Simulation summary

Crystal  Symmetry  Case  Theory  Result
InP  -  Ar hopping between interstitial positions, q=0  RPA+ on r2SCAN's orbitals  migration barrier (in all three dimensions) 1.04 eV
InGaAs2  P-4m2  P migration by the interstitial mechanism, ordered zinc-blende, charge +1  r2SCAN meta-GGA  migration barrier (within the (0 0 1) plane) 0.84 eV; upper bound on the migration barrier (in all three dimensions) 1.04 eV